Compound  System  Functional  Result
TaWO₄  film with its surfaces parallel to the (100) planes, approximately 10 Å in thickness, {110}-oriented in the parent tetragonal frame, sulfur in place of the outermost oxygen  GGA-PBE  near-Fermi-level density of states (DOS, window half-width ≈ 0.2 eV) 0.448 states/eV per atom
zincblende SiC(110)  hydrogen-terminated film, 20.1 Å thick  r²SCAN  conduction band minimum below the vacuum level 3.3 eV